## Nb₃B₄ (Immm)
r²SCAN + Boltzmann transport results
remark: this method missed its lab check
electron-phonon resistivity at 673 K along [100]: 22.3 μΩ·cm
ρb(673 K), phonon-limited: 29.0 μΩ·cm
electron-phonon resistivity at 673 K along [001]: 31.7 μΩ·cm
direction-averaged phonon-limited resistivity at 673 K: 27.0 μΩ·cm

## gaseous Y(iPr-fmd), name: (N,N'-diisopropylformamidinato)yttrium
binary-encounter-Bethe (BEB) theory on G0W0 levels//ωB97X-D3(BJ) results
remark: not checked against measurements
total EI cross section (50 eV): 30.2 Å²
total EI cross section (70 eV): 31.0 Å²
total EI cross section (100 eV): 29.5 Å²
total EI cross section (200 eV): 22.8 Å²
total EI cross section (500 eV): 13.2 Å²
total EI cross section (1000 eV): 7.94 Å²

## zircon-type ZrSiO₄, pair made of fluorine replacing oxygen and yttrium replacing zirconium, charge +1, spin 1/2, about C1 symmetry, nucleus: O with 1 Si at 1.66 Å and 2 Zr at 2.23 to 2.28 Å, 2.44 Å from the atom with the most spin
r²SCAN on HSE06 geometries results
remark: in a test radical the isotropic part was over 25% off the all-electron value
isotropic hyperfine parameter a for ¹⁷O: -46.2 MHz
anisotropic ¹⁷O hyperfine coupling constant b (A∥ = a + 2b): -44.7 MHz

## AlN(0001) with OH (θ = 3/4) and H₂O (θ = 1/4) coadsorbed on separate top-layer Al atoms, Cl atom (bonded to Si; accepting an H bond from O; one of 2 alike) of intact adsorbed SiCl4, surface coverage 1.00 nm⁻²
HSE06 ΔSCF on r²SCAN+rVV10 geometries results
remark: its lab check passed, but had no case like this; the slab has an unscreened polarization field; the surface is metastable, as it has a lower form; partly dissociated, with a bond stretched by over 18%; the slab's own field lowers the top's lines by roughly 0.55 eV against the substrate's; a bond of the surface opens
Cl 2p3/2 binding energy (referenced to the vacuum level of the adsorbate-free surface, calibrated to one measured line): 204.19 eV

## aqueous conversion of [NiCl(H2O)5]²⁺ (octahedral, doublet) to [NiCl(H2O)5]²⁺ (octahedral, quartet)
ωB97M-V/SMD//B3LYP-D4 with no outer waters results
remark: not checked against measurements; spin-contaminated
Gibbs energy change under standard-state conditions at 25 °C: 11.3 kJ/mol

## amorphous InGaZnO4 of low density (4.75 g/cm³), O atom (neighbours Ga at 1.82 Å (which has 4 O), Zn at 1.94 Å (4 O), In at 2.16 Å (3 O); 3.03 Å from the defect) at an O vacancy (charge +1; the missing O was bonded to 2 In and 1 Zn; nearest metals In at 2.1 Å, Zn at 2.4 Å, Zn at 2.8 Å, Zn at 3.7 Å and Ga at 4.0 Å)
LAK on r²SCAN geometries results
remark: not checked against measurements; a learned potential made the glass; this form is never the stable one in HSE06
¹⁷O Fermi contact term: -89.0 MHz
¹⁷O hyperfine coupling Axx (smallest-magnitude principal value): -77.0 MHz
intermediate-magnitude principal value of the ¹⁷O hyperfine tensor: -77.0 MHz
oxygen-17 principal hyperfine parameter A of largest magnitude: -113 MHz

## C (Fd3̄m), pair made of a substitutional sulfur impurity and a substitutional sulfur impurity, charge -1, spin 1/2, about Cs symmetry, nucleus: C with 4 C at 1.43 to 1.60 Å and 1 S at 2.08 Å, 2.08 Å from the atom with the most spin
DD-PBE0 on HSE06 geometries results
A_iso(¹³C): 43.4 MHz
axial component b of the carbon-13 hyperfine tensor (A∥ = a + 2b): 0.98 MHz
atomic spin population (Voronoi partitioning): 0.015 electrons

## Si2N2O (Cmc21), P on Si's site, net spin 0 μB at charge -1 and 1 μB at charge -2
HISS results
remark: it has rearranged away from the named sites; one charge is never the lowest (negative U); from an extrapolated curve; such values missed their lab check
Franck–Condon relaxation energy in charge state -2 after a vertical transition from charge state -1: 2.51 eV

## Co(iPr-dad)2 adsorbed on Co/Si-terminated CoSi(100) precovered with 5.1 Cl per nm², 1.56 nm² cell, iPr-dad: 1,4-diisopropyl-1,4-diazabutadiene
rev-vdW-DF2 results
remark: this method missed its lab check on clean surfaces
surface binding energy of the adsorbate, Eb (negative if bound): -1.90 eV

## (0001) surface of β-Si₃N₄ with 6.0 F/nm² and 6.0 NH/nm², C atom (in C2H5; bonded to 3 H and C) of reacted AlEt3 (split into C4H10AlF (with F from the slab, on F) and C2H5 (on Si)), surface coverage 0.67 nm⁻²
HSE06 ΔSCF on r²SCAN+rVV10 geometries results
remark: not checked against measurements; other products may be lower
EB(C 1s) − EB(C 1s of C bonded to 3 H and C in gaseous AlEt3): -0.09 eV

## amorphous Ga-Zn-O with Ga:Zn = 5:1, O atom (bonded to 2 Ga and 1 Zn; 2.90 Å from the defect) at an O vacancy holding one H (charge +1; as H on metal; the missing O was bonded to 3 Ga; nearest metals Ga at 1.8 Å, Ga at 2.3 Å, Ga at 3.1 Å, Zn at 3.1 Å and Ga at 3.5 Å)
HSE06 on r²SCAN geometries results
remark: such values missed their lab check; a learned potential made the glass
electric quadrupole coupling constant C_Q of the O-17 nucleus: 5.52 MHz

## Ag (Fm3̄m), substitutional lithium impurity
r²SCAN results
Bader charge on Li: 0.87 e
Li site moment, m(Li): 0 μ_B
nearest Li–Ag separation: 2.88 Å

## magnesium-containing Σ = 3 (112)[11̄0] symmetrical tilt boundary in face-centred cubic Ir, substituted for Ir, areal solute concentration 2.76 atoms/nm²
r²SCAN results
shortest Mg-Ir contact: 2.69 Å
Q_Bader of solute Mg: 1.64 e
Δδn (normal expansion, relative to clean GB): 0.00 Å

## wurtzite ZnO, pair made of sulfur replacing oxygen and a vacancy on the oxygen sublattice, charge +1, spin 1/2, about Cs symmetry, nucleus: O with 4 Zn at 1.93 to 1.99 Å, 3.49 Å from the atom with the most spin, mean of 2 alike
HSE results
remark: this charge is never the stable one
¹⁷O A-tensor eigenvalue of smallest magnitude: -16.0 MHz
intermediate-magnitude principal value of the ¹⁷O hyperfine tensor: -16.1 MHz
oxygen-17 hyperfine interaction tensor eigenvalue farthest from zero: -32.3 MHz
core contribution to the ¹⁷O Fermi contact term: 4.21 MHz

## Si dangling bond back-bonded to one Ge, one O and one Si near the interface of HfO₂/SiO₂ on Si₀.₅Ge₀.₅(001) pseudomorphically strained to Si, 0.7 Å into the Si0.5Ge0.5 from interface 1, the upper (001) face of Si0.5Ge0.5 against SiO2, total charge 0, reaction: Si• + HCl → Si-Cl + H
LC-ωPBE results
remark: one path at one site in one model; not checked against measurements
ΔE_rxn (separated reactants → separated products): 0.57 eV

## 3C-GaP, pair made of cadmium replacing gallium and oxygen replacing phosphorus, global-minimum configuration found for each charge state
HSE results
remark: not checked against measurements
CTL (0/-2) referenced to the valence band edge, cell volume changed hydrostatically by -1.5%: 1.886 eV
CTL (0/-2) referenced to the valence band edge, cell volume changed hydrostatically by +1.5%: 1.856 eV
(0/-2) transition level above the valence band maximum under -2% biaxial (001) in-plane strain, for the lowest-energy orientation: 1.698 eV
(0/-2) transition level above the valence band maximum under +2% biaxial (001) in-plane strain, for the lowest-energy orientation: 1.661 eV
(0/-2) charge transition level above the VBM at -1% strain under uniaxial stress along [110], most favorable defect orientation: 1.794 eV
(0/-2) charge transition level above the VBM at +1% strain under uniaxial stress along [110], most favorable defect orientation: 1.804 eV